First-principles data

HSE06 on r²SCAN geometries gives a Zn atom (bonded to 3 O at 1.86 to 1.96 Å) in amorphous InGaZnO4 of low density (4.75 g/cm³) (defect-free, quenched sample 4) (remark: such values missed their lab check; a learned potential made the glass) a nuclear quadrupole coupling constant C_Q of ⁶⁷Zn of 50.4 MHz.